SiO2(0001) (α-quartz) with a surface hydroxyl density of 9.7 nm⁻² in the form of geminal silanols, etch step (*O)SiF3 + HF(g) → *OH + SiF4(g) (HF breaking the last Si-O back bond, with a neighbouring group of the surface as the proton's relay; once the site has reacted with 1 HF), 1.44 nm^2 surface supercell / transition-state theory on ωB97M-V//r2SCAN+rVV10 (remark: r2SCAN+rVV10 missed its lab check on barriers; a higher saddle may lie on the way) / log10 of the rate of crossing the barrier in s⁻¹ (from the gas at 1 Torr, per free site, 25 °C) -7.8 / log10 of the rate of crossing the barrier in s⁻¹ (from the gas at 1 Torr, per free site, 250 °C) -4.0 / log10 of the rate of crossing the barrier in s⁻¹ (from the gas at 1 Torr, per free site, 600 °C) -1.9 / log10 of the rate constant of crossing the barrier in s⁻¹ (from the adsorbed state, 25 °C) -5.4 / log10 of the rate constant of crossing the barrier in s⁻¹ (from the adsorbed state, 250 °C) 1.8 / log10 of the rate constant of crossing the barrier in s⁻¹ (from the adsorbed state, 600 °C) 5.6
amorphous InGaZnO4 quenched at 270 K/ps, O atom (bonded to 2 Ga and 1 Zn; 2.08 Å from the defect) at interstitial H (charge -1; as a hydroxyl; nearest metals Zn at 2.5 Å, In at 2.7 Å, Ga at 2.9 Å, In at 3.0 Å and In at 3.0 Å) / DFT-r2SCAN (remark: such values missed their lab check; a learned potential made the glass; it may ionize in a larger cell; metals trap two of the electrons, and in HSE06 such forms are almost never as stable as charge +1) / quadrupole coupling C_Q of ¹⁷O 5.07 MHz / field-gradient asymmetry η 0.44
BC adsorbed on Mo(321) / rev-vdW-DF2 (remark: this method missed its lab check) / formation energy (against BH3(g), CH4(g) and H2(g)) -0.88 eV
hydroxylated α-Al2O3(0001) termination with 15.3 μ-OH/nm², O atom (bonded to Mo; accepting an H bond from O) of intact adsorbed MoOCl4, adsorption density 0.73 nm⁻² / PBEsol ΔSCF on r2SCAN+rVV10 geometries (remark: not checked against measurements; a bond of the surface opens; less sure, as electrons probably drifted into a level that the hole pulls down) / core-level O 1s binding-energy shift (relative to O bonded to Mo in gaseous MoOCl4) -3.41 eV
hexafluorobutadiene adsorbed on Si(110), with one H on each top Si atom, 0.80 intact molecules per nm² / r2SCAN+rVV10 / net Bader charge on the adsorbate -0.03 e / vacuum level shift on adsorption -0.08 eV
clean Ru(0001) single-crystal surface, ordered monolayer of the thiol C2H6S (R-SH → RS* + ½ H2, R = ethyl), packing density 3.97 molecules/nm², 1 per supercell / rev-vdW-DF2 (remark: this kind of calculation missed its lab check) / monolayer thickness (from the uncoated surface's top atom to the molecules', not counting H) 3.7 Å
a single W adatom on Cu(100) / RPBE (remark: the same calculation in r2SCAN+rVV10 missed its lab check on barriers; functionals disagree on its spin) / hopping diffusion barrier in the easiest direction 0.662 eV / barrier for exchange with a surface atom 0.501 eV
RuO4 adsorbed on fluorinated monoclinic HfO2(001), with 7.6 bridging F per nm², coverage 0.95 per nm², intact / HSE06-D3//r2SCAN+rVV10 (remark: not checked against measurements; one of several forms of this termination; the surface is metastable, as it has a lower form) / adsorption energy (negative if bound) -0.82 eV
a-Ga-Zn-O (cation ratio Ga:Zn = 1:2), Ga atom (bonded to 4 O; to 5 O without the defect; 2.59 Å from the defect) at interstitial H (charge -1; as a hydroxyl; nearest metals Zn at 2.3 Å, Zn at 2.4 Å, Ga at 2.6 Å, Ga at 2.6 Å and Ga at 2.9 Å) / LAK on r2SCAN geometries (remark: such values missed their lab check; a learned potential made the glass; metals trap two of the electrons, and in HSE06 such forms are almost never as stable as charge +1) / quadrupole coupling C_Q of ⁷¹Ga -12.9 MHz
non-polar orthorhombic (Pbcn) HfO2 with Al on 6.25% of the cation sites and compensating vacancies on 1.56% of the O sites, with the dopants filling adjacent cation planes in turn, normal to the polar phase's b axis, no applied stress or strain, modeled with a Hf30Al2O63 cell / r2SCAN+rVV10 / volume per cation site 35.74 Å³
H-covered Si(001)-2×1, neutral P atom on Si's site, 2.36 nm² cell / r2SCAN+rVV10 / mean length of the P atom's bonds to the host (in the sixth atomic layer) 2.34 Å / mean length of the P atom's bonds to the host (in the ninth atomic layer) 2.34 Å / mean length of the P atom's bonds to the host (in the top atomic layer, without that site's H) 2.32 Å
β-Si3N4(0001) surface with 6.0 OH/nm² and 6.0 NH/nm², ordered monolayer of the silanetriol C10H7F17O3Si (O-H* + R-Si(OH)3 → O-Si(OH)2R* + H2O, R = 1H,1H,2H,2H-perfluorodecyl), packing density 2 molecules/nm², 1 per supercell / r2SCAN+rVV10 on rev-vdW-DF2 geometries (remark: this kind of calculation missed its lab check; such changes were mostly too negative; the silanes aren't cross-linked) / change in work function on coating (the step in the vacuum level, with no band bending) -1.11 eV
reactant complex of the gas-phase reaction HfCpCl3 + Si(NH2)3 → HfCpCl2 + SiCl(NH2)3, doublet; second reactant: a molecular model of a K centre, which is a threefold Si with an unpaired electron; surface modeled: silicon nitride / PBE0-D3(BJ)//ωB97X-D3(BJ) (remark: not checked against measurements; strong spin-orbit coupling is left out) / enthalpy at 298 K relative to the separated reactants -107.1 kJ/mol
gaseous ZnEt(OSiMe3), name: ethyl(trimethylsiloxo)zinc / r2SCAN-D4//ωB97X-D3(BJ) (remark: not checked against measurements; the ion is at best metastable) / adiabatic electron affinity 0.08 eV / anion vertical detachment energy 1.16 eV
rock salt Ga0.75Sc0.25N with compensating vacancies on 2.08% of the cation sites and compensating vacancies on 2.08% of the N sites, zero stress, one Ga35Sc12N47 special quasirandom structure (SQS) / DFT-PBEsol (remark: the same calculation in HSE06 missed its lab check) / computed band gap (counting any defect levels) 1.33 eV
gas-phase reaction InBr3 + HF → InFBr2 + HBr / transition-state theory on PBE0-D3(BJ)//ωB97M-V (remark: not checked against measurements; the saddle lies below the separated products; a lower saddle may have been missed; the barrier from the reactants' complex may be much higher) / log10 of the rate per molecule in s⁻¹ under 100 Pa of the co-reactant (200 °C) -1.0 / log10 of the rate per molecule in s⁻¹ under 100 Pa of the co-reactant (300 °C) 0.4 / log10 of the rate per molecule in s⁻¹ under 100 Pa of the co-reactant (400 °C) 0.9
amorphous In-Ga-Zn oxide (In:Ga:Zn = 2:1:1), In atom (bonded to 5 O; 3.30 Å from the defect) at an O vacancy holding two H (charge +2; as one H on metal and a hydroxyl; the missing O was bonded to 3 In and 1 Zn; nearest metals Zn at 1.8 Å, In at 2.1 Å, In at 2.4 Å, In at 2.4 Å and Ga at 3.8 Å) / DFT-r2SCAN (remark: such values missed their lab check, which had only other elements; a learned potential made the glass) / quadrupole coupling C_Q of ¹¹⁵In 194 MHz / field-gradient asymmetry η 0.33
Cl⁺ fragment ion production via e⁻ + InCl2(NH2) → InCl(NH2) + Cl⁺ + 2e⁻ in the gas phase / ωB97M-V//ωB97X-D3(BJ) (remark: not checked against measurements) / thermochemical threshold energy at 0 K 16.87 eV
Mo3Si in Pm-3n / RPBE on rescaled r2SCAN geometries (remark: not checked against measurements) / bulk ballistic conductance per area at 300 K (along [1-10]) 0.764 ×10¹⁵ S/m²
extra Na atom in porous organosilicate glass (SiCOH) with two methyl groups to three Si, energetically preferred site of each cell, arithmetic mean over cells / DFT-r2SCAN (remark: not checked against measurements; the glass is a bond-switching model) / transition level above valence band (+1/0) 5.21 eV
reaction 3 Rh(acac)(CO)2(g) + 4 SiH3CH3(g) → Rh3Si4(s) + 3 CH3CCH(g) + 3 CH2CO(g) + 9 CO(g) + 12 H2(g) + CH3(g), acac: acetylacetonate / rev-vdW-DF2 (remark: this method missed its lab check, putting depositions too far uphill) / electronic reaction energy 17.50 eV / reaction free energy with each gas at 1 bar (200 °C) 1.28 eV / reaction free energy with each gas at 1 bar (300 °C) -1.57 eV / reaction free energy with each gas at 1 bar (400 °C) -4.43 eV
Pt(111) whose terrace holds 0.9 O atoms per nm², etch step *Pt + *O → PtO(g) (the Pt is an adatom, and takes O from the terrace), 1.07 nm^2 surface supercell / r2SCAN+rVV10 (remark: not checked against measurements; its electronic state is in doubt) / reaction energy (to the adsorbed product in its lowest form found) -0.05 eV
H-covered GaN(0001)-2×2 with N adatoms, neutral B atom on Ga's site, 1.05 nm² cell / RPBE//r2SCAN+rVV10 (remark: r2SCAN+rVV10 missed its lab check; includes a rearrangement of the surface; the dopant has lost some of that site's bonds) / segregation energy from the fifth atomic layer to the top atomic layer (a site that bears an adatom) (negative if favourable) 0.35 eV
tetragonal (P42/nmc) ZrO2 with Si on 6.25% of the cation sites and uncompensated vacancies on 1.56% of the O sites, stress-free, one quasi-random Zr30Si2O63 cell / DFT-HSE06 (remark: not checked against measurements; the tetragonal cell is distorted, and is tetragonal only on average) / shortest edge of the pseudocubic cell 5.059 Å / middle edge of the pseudocubic cell 5.062 Å / longest edge of the pseudocubic cell 5.209 Å